| Formula | Symmetry | System | Method | Result |
|---|---|---|---|---|
| In3BN4 | P63mc, #186 | - | hybrid DFT (HSE06) | calculated widest band gap in the vicinity of the Fermi level 1.176 eV; calculated ε(lowest unoccupied) − ε(highest occupied) 1.176 eV |
| zirconium indium sulfide Zr2InS4 | P2/m, #10 | V_Zr (q = 0) defect (site 1 of 2), 28-atom cell | DFT (r2SCAN) | average outward displacement of the defect's nearest neighbors 0.149 Å; max. displacement of host atoms 0.830 Å |